orthorhombic ordered CdSn₀.₅Si₀.₅N₂ (space group No. 31), (010) slab
functional: r2SCAN
remark: on (010), O next to Cd, H to Cd and N
Ea(H₂O* dissociation, r2SCAN): 0.07 eV
r2SCAN transition-state energy for H₂O dissociation: -0.65 eV

Ti₂GaC MAX phase, (101̄0) slab
functional: r2SCAN
remark: on (10−10), O next to Ti, H to Ga and Ti
Ea(H₂O* dissociation, r2SCAN): 0.35 eV
r2SCAN transition-state energy for H₂O dissociation: -0.545 eV
r2SCAN dissociative adsorption energy of H₂O (adjacent fragments): -2.32 eV

orthorhombic VPd₅ (space group No. 65), (010) slab
functional: r2SCAN
remark: on (010), next to Pd
Ea(H₂O* dissociation, r2SCAN): 1.01 eV
dissociative adsorption barrier of gas-phase H₂O (r2SCAN): 0.67 eV
r2SCAN dissociative adsorption energy of H₂O (adjacent fragments): 0.20 eV
r2SCAN transition-state energy for H₂O dissociation: 0.674 eV

Li5Cu2Ge2 (space group P-3m1), (0001) surface
functional: r2SCAN
remark: on (0001), O next to Li, H to Ge and Li
Ea(H₂O* dissociation, r2SCAN): 0.76 eV
dissociative adsorption barrier of gas-phase H₂O (r2SCAN): 0.18 eV
r2SCAN transition-state energy for H₂O dissociation: 0.176 eV

orthorhombic Ti₂NbC₃ (space group No. 62), (010) slab
functional: r2SCAN
remark: on (010), O next to Ti, H to C and Ti
Ea(H₂O* dissociation, r2SCAN): 0.54 eV
r2SCAN transition-state energy for H₂O dissociation: -0.06 eV

hexagonal TiFe₆Ge₆ (space group No. 191), (0001) slab
functional: r2SCAN
remark: on (0001), O next to Ge, H to Fe
Ea(H₂O* dissociation, r2SCAN): 0.96 eV
dissociative adsorption barrier of gas-phase H₂O (r2SCAN): 0.68 eV
r2SCAN dissociative adsorption energy of H₂O (adjacent fragments): -0.40 eV
r2SCAN transition-state energy for H₂O dissociation: 0.68 eV

monoclinic AgSn₂As₃ (space group No. 9), (010) slab
functional: r2SCAN
remark: on (010), O next to Sn, H to As
Ea(H₂O* dissociation, r2SCAN): 0.84 eV
dissociative adsorption barrier of gas-phase H₂O (r2SCAN): 0.17 eV
r2SCAN dissociative adsorption energy of H₂O (adjacent fragments): -0.71 eV
r2SCAN transition-state energy for H₂O dissociation: 0.168 eV

tetragonal Ti₅GaSb₂ (space group No. 140), (100) slab
functional: r2SCAN
remark: on (100), next to Ti
Ea(H₂O* dissociation, r2SCAN): 0.10 eV
r2SCAN transition-state energy for H₂O dissociation: -1.073 eV
r2SCAN dissociative adsorption energy of H₂O (adjacent fragments): -3.89 eV

cubic Fe₇Ni (space group No. 229), (100) slab
functional: r2SCAN
remark: on the Fe3Ni side of (100), O next to Fe, H to Ni
Ea(H₂O* dissociation, r2SCAN): 0.43 eV
r2SCAN transition-state energy for H₂O dissociation: -0.159 eV

tetragonal CuBe₃S₄ (space group No. 121), (102) slab
functional: r2SCAN
remark: on (102), O next to Be, H to S
Ea(H₂O* dissociation, r2SCAN): 0.87 eV
r2SCAN transition-state energy for H₂O dissociation: -0.375 eV
r2SCAN dissociative adsorption energy of H₂O (adjacent fragments): -0.44 eV

orthorhombic Mg₂Pt₅Ge (space group No. 55), (201) slab
functional: r2SCAN
remark: on (201), O next to Mg, H to Pt
Ea(H₂O* dissociation, r2SCAN): 0.78 eV
r2SCAN transition-state energy for H₂O dissociation: -0.061 eV

hexagonal Hf₃Cu₄Ge₂ (space group No. 189), (112̄1) slab
functional: r2SCAN
remark: on the Cu side of (11−21), O next to Hf, H to Cu and Hf
Ea(H₂O* dissociation, r2SCAN): 0.29 eV
r2SCAN dissociative adsorption energy of H₂O (adjacent fragments): -2.89 eV
r2SCAN transition-state energy for H₂O dissociation: -0.906 eV

hexagonal Hf₅Sn₃B (space group No. 193), (101̄0) slab
functional: r2SCAN
remark: on (10−10), O next to Hf, H to Hf and Sn
Ea(H₂O* dissociation, r2SCAN): 0.44 eV
r2SCAN transition-state energy for H₂O dissociation: -0.516 eV

CoBe (space group Pm-3m), (110) surface
functional: r2SCAN
remark: on (110), nearest to Be
Ea(H₂O* dissociation, r2SCAN): 0.46 eV
r2SCAN transition-state energy for H₂O dissociation: -0.19 eV
r2SCAN dissociative adsorption energy of H₂O (adjacent fragments): -2.11 eV

monoclinic Ti₄Ta₂C₅ (space group No. 12), (131) slab
functional: r2SCAN
remark: on (131), O next to Ta, H to C and Ta
Ea(H₂O* dissociation, r2SCAN): 0.43 eV
r2SCAN transition-state energy for H₂O dissociation: -0.361 eV

tetragonal MgZr₄N₅ (space group No. 87), (001) slab
functional: r2SCAN
remark: on (001), O next to Zr, H to N and Zr
Ea(H₂O* dissociation, r2SCAN): 0.11 eV
r2SCAN transition-state energy for H₂O dissociation: -0.53 eV

C15 HfW₂, (311) slab
functional: r2SCAN
remark: on (311), O next to Hf, H to Hf and W
Ea(H₂O* dissociation, r2SCAN): 0.25 eV
r2SCAN transition-state energy for H₂O dissociation: -0.87 eV
r2SCAN dissociative adsorption energy of H₂O (adjacent fragments): -2.67 eV

orthorhombic TiAsTe (space group No. 71), (011) slab
functional: r2SCAN
remark: on (011), O next to Ti, H to As
Ea(H₂O* dissociation, r2SCAN): 1.26 eV
dissociative adsorption barrier of gas-phase H₂O (r2SCAN): 0.81 eV
r2SCAN transition-state energy for H₂O dissociation: 0.809 eV

monoclinic Nd₃Pd₅Sn₅ (space group No. 12), (100) slab
functional: r2SCAN
remark: on the Nd side of (100), O next to Nd, H to Nd and Sn
Ea(H₂O* dissociation, r2SCAN): 0.66 eV
r2SCAN transition-state energy for H₂O dissociation: -0.203 eV

cubic LiCu₇ (space group No. 225), (111) slab
functional: r2SCAN
remark: on the LiCu3 side of (111), O next to Li, H to Cu
Ea(H₂O* dissociation, r2SCAN): 0.90 eV
dissociative adsorption barrier of gas-phase H₂O (r2SCAN): 0.22 eV
r2SCAN transition-state energy for H₂O dissociation: 0.22 eV

SrBi3 (space group Pm-3m), (111) surface
functional: r2SCAN
remark: on (111), O next to Sr, H to Bi
Ea(H₂O* dissociation, r2SCAN): 1.35 eV
dissociative adsorption barrier of gas-phase H₂O (r2SCAN): 0.66 eV
r2SCAN transition-state energy for H₂O dissociation: 0.662 eV

Ni2Si3 (space group P63/mmc), (0001) surface
functional: r2SCAN
remark: on (0001), O next to Si, H to Ni and Si
Ea(H₂O* dissociation, r2SCAN): 0.32 eV
r2SCAN transition-state energy for H₂O dissociation: -0.04 eV

monoclinic Hf₄C₃ (space group No. 15), (241̄) slab
functional: r2SCAN
remark: on (24−1), O next to Hf, H to C and Hf
Ea(H₂O* dissociation, r2SCAN): 0.21 eV
r2SCAN transition-state energy for H₂O dissociation: -0.674 eV

rhombohedral Hf₄C₃N (space group No. 166), (011̄8) slab
functional: r2SCAN
remark: on (01−18), O next to Hf, H to C and Hf
Ea(H₂O* dissociation, r2SCAN): 0.23 eV
r2SCAN transition-state energy for H₂O dissociation: -0.59 eV

orthorhombic HfAs₂ (space group No. 62), (210) slab
functional: r2SCAN
remark: on (210), O next to Hf, H to As and Hf
Ea(H₂O* dissociation, r2SCAN): 0.51 eV
r2SCAN dissociative adsorption energy of H₂O (adjacent fragments): -1.26 eV
r2SCAN transition-state energy for H₂O dissociation: -0.562 eV

orthorhombic ZrPtZn (space group No. 63), (001) slab
functional: r2SCAN
remark: on (001), O next to Zr, H to Pt and Zr
Ea(H₂O* dissociation, r2SCAN): 0.40 eV
r2SCAN transition-state energy for H₂O dissociation: -0.624 eV
r2SCAN dissociative adsorption energy of H₂O (adjacent fragments): -1.59 eV

D022 Pd₃In, (112) slab
functional: r2SCAN
remark: on (112), O next to In, H to Pd
Ea(H₂O* dissociation, r2SCAN): 1.14 eV
dissociative adsorption barrier of gas-phase H₂O (r2SCAN): 0.77 eV
r2SCAN transition-state energy for H₂O dissociation: 0.768 eV

orthorhombic CoB (space group No. 62), (210) slab
functional: r2SCAN
remark: on (210), O next to B, H to Co
Ea(H₂O* dissociation, r2SCAN): 1.10 eV
dissociative adsorption barrier of gas-phase H₂O (r2SCAN): 0.52 eV
r2SCAN transition-state energy for H₂O dissociation: 0.517 eV

Y3AsTe3 (space group P21/m), (001) surface
functional: r2SCAN
remark: on (001), O next to Y, H to Te and Y
Ea(H₂O* dissociation, r2SCAN): 1.02 eV
dissociative adsorption barrier of gas-phase H₂O (r2SCAN): 0.07 eV
r2SCAN dissociative adsorption energy of H₂O (adjacent fragments): -0.06 eV
r2SCAN transition-state energy for H₂O dissociation: 0.074 eV

LaGe2 (space group Cmmm), (010) surface
functional: r2SCAN
remark: on (010), O next to La, H to Ge and La
Ea(H₂O* dissociation, r2SCAN): 0.51 eV
r2SCAN transition-state energy for H₂O dissociation: -0.456 eV

rhombohedral Ti₃N₂ (space group No. 167), (112̄3) slab
functional: r2SCAN
remark: on (11−23), O nearest to Ti, H to N
Ea(H₂O* dissociation, r2SCAN): 0.01 eV
r2SCAN transition-state energy for H₂O dissociation: -1.361 eV

hexagonal WCo₃ (space group No. 187), (0001) slab
functional: r2SCAN
remark: on the first side of (0001), next to Co
Ea(H₂O* dissociation, r2SCAN): 0.75 eV
dissociative adsorption barrier of gas-phase H₂O (r2SCAN): 0.26 eV
r2SCAN dissociative adsorption energy of H₂O (adjacent fragments): -1.54 eV
r2SCAN transition-state energy for H₂O dissociation: 0.256 eV